First-principles data

formula; system; functional; remark; result
non-crystalline SiO₂ with 4.1 surface OH groups per square nanometer; "reaction [C4H10O2Si]H* + Ru(EtCp)2 → [C4H10O2Si]Ru(EtCp)* + EtCpH (Ru(EtCp)2 = bis(ethylcyclopentadienyl)ruthenium) at a full inhibitor layer of butyltrihydroxysilane (bound by Si(nBu)(OH)3 + H* → SiC4H11O2* + H2O; 2.8 per nm²), less one molecule per cell,, 1.45 nm² cell, gas at 10 Pa"; transition-state theory on ωB97M-V//r²SCAN+rVV10; "not checked against measurements; an unconfirmed saddle; one patch of a glass that a learned potential made; the separated products may be too high; the slab has a lower form; with estimated vibrations"; "log10 of the net rate per site in s⁻¹, ignoring competing reactions (150 °C) -19.0; log10 of the net rate per site in s⁻¹, ignoring competing reactions (250 °C) -16.0"
aminated monoclinic HfO2(001), with 3.8 bridging NH2 and 3.8 bridging OH per nm²; reaction N-H* + MoO2Cl2 → N-MoO2Cl* + HCl, 1.06 nm² cell, gas at 10 Pa; transition-state theory on rev-vdW-DF2//r²SCAN+rVV10; "this method missed its lab check on sticking probabilities; a higher saddle may lie on the way; the slab has a lower form"; "log10 of the net rate per site in s⁻¹, ignoring competing reactions (150 °C) 1.1; log10 of the net rate per site in s⁻¹, ignoring competing reactions (250 °C) 2.8; log10 of the net rate per site in s⁻¹, ignoring competing reactions (350 °C) 2.3; log10 of the net rate per site in s⁻¹, ignoring competing reactions (450 °C) 1.9"
bare tungsten(110); "reaction MoOCl4 → MoOCl3* + Cl* at a full inhibitor layer of aniline (bound by aniline → C6H6N* + ½ H2; 2.7 per nm²), 1.48 nm² cell, gas at 10 Pa"; transition-state theory on optB88-vdW//r²SCAN+rVV10; "not checked against measurements; with estimated vibrations"; "log10 of the net rate per site in s⁻¹, ignoring competing reactions (250 °C) -14.4; log10 of the net rate per site in s⁻¹, ignoring competing reactions (400 °C) -8.3; log10 of the net rate per site in s⁻¹, ignoring competing reactions (550 °C) -4.3"
bare Ru(0001); "reaction Ru(tmm)(CO)3 → Ru(tmm)(CO)2* + CO* (Ru(tmm)(CO)3 = tricarbonyl(trimethylenemethane)ruthenium) at a full inhibitor layer of butyltrihydroxysilane (bound by Si(nBu)(OH)3 → SiC4H11O3* + ½ H2; 5.1 per nm²), 1.57 nm² cell, gas at 10 Pa"; transition-state theory on r²SCAN+rVV10; "not checked against measurements; a structure isn't fully relaxed; from a constrained structure, not a true saddle; the final products' energy is unknown; the inhibitors move aside, over an unknown barrier; with estimated vibrations"; "log10 of the net rate per site in s⁻¹, ignoring competing reactions (150 °C) -63.5; log10 of the net rate per site in s⁻¹, ignoring competing reactions (250 °C) -51.6; log10 of the net rate per site in s⁻¹, ignoring competing reactions (350 °C) -43.5"
bare (100) face of TiN; "reaction [C3H4F3S]* + Ru(tmm)(CO)3 → [C3H4F3S]Ru(tmm)(CO)2* + CO (Ru(tmm)(CO)3 = tricarbonyl(trimethylenemethane)ruthenium) at a full inhibitor layer of CF3C2H4SH (bound by CF3C2H4SH → C3H4SF3* + ½ H2; 5.6 per nm²), 1.78 nm² cell, gas at 10 Pa"; transition-state theory on r²SCAN+rVV10; "not checked against measurements; from a constrained structure, not a true saddle; the final products' energy is unknown; with estimated vibrations"; "log10 of the net rate per site in s⁻¹, ignoring competing reactions (150 °C) -94.5; log10 of the net rate per site in s⁻¹, ignoring competing reactions (250 °C) -76.9; log10 of the net rate per site in s⁻¹, ignoring competing reactions (350 °C) -64.9"
amorphous Si3N4 with 4.3 NH2 and 4.3 NH per nm²; "reaction [C2H3O2]* + MoCp2H2 → H* + [C2H3O2]MoH(C5H5)2 (MoCp2H2 = bis(cyclopentadienyl)dihydridomolybdenum) at a full inhibitor layer of acetic acid (bound by AcOH + NH2* → C2H3O2* + NH3; 4.3 per nm²), 1.16 nm² cell, gas at 10 Pa"; transition-state theory on r²SCAN+rVV10; "not checked against measurements; its edge-sharing tetrahedra may be unusually reactive; one patch of a glass that a learned potential made; the slab has a lower form; with estimated vibrations"; "log10 of the net rate per site in s⁻¹, ignoring competing reactions (150 °C) -30.3; log10 of the net rate per site in s⁻¹, ignoring competing reactions (250 °C) -24.8; log10 of the net rate per site in s⁻¹, ignoring competing reactions (350 °C) -21.1"
bare copper(111); "reaction [C5H7O2]* + Ru(PhEt)(Et-chd) → [C5H7O2]Ru(PhEt)* + Et-chd (Ru(PhEt)(Et-chd) = (1-ethyl-1,4-cyclohexadiene)(ethylbenzene)ruthenium) at a full inhibitor layer of acetylacetone (enol) (bound by Hacac → C5H7O2* + ½ H2; 2.7 per nm²), less one molecule per cell,, 1.48 nm² cell, gas at 10 Pa"; transition-state theory on r²SCAN+rVV10; "not checked against measurements; from a constrained structure, not a true saddle; the constraint may raise the top; the true top may be higher; with estimated vibrations"; "log10 of the net rate per site in s⁻¹, ignoring competing reactions (150 °C) -7.3; log10 of the net rate per site in s⁻¹, ignoring competing reactions (250 °C) -5.8; log10 of the net rate per site in s⁻¹, ignoring competing reactions (350 °C) -4.7"
amorphous Al2O3 with 7.2 OH per nm²; "reaction [C8H17O3P]H* + MoO2Cl2 → [C8H17O3P]MoO2Cl* + HCl at a full inhibitor layer of octylphosphonic acid (bound by OctPO3H2 → OctPO3H2*; 4.5 per nm²), less one molecule per cell,, 1.11 nm² cell, gas at 10 Pa"; transition-state theory on rev-vdW-DF2//r²SCAN+rVV10; "not checked against measurements; a chelated product may be lower; from a constrained structure, not a true saddle; one patch of a glass that a learned potential made; the products lie above the transition state; the reference layer relaxed to a lower form; the slab has a lower form; with estimated vibrations"; "log10 of the net rate per site in s⁻¹, ignoring competing reactions (250 °C) -1.2; log10 of the net rate per site in s⁻¹, ignoring competing reactions (400 °C) -0.6; log10 of the net rate per site in s⁻¹, ignoring competing reactions (550 °C) -0.2"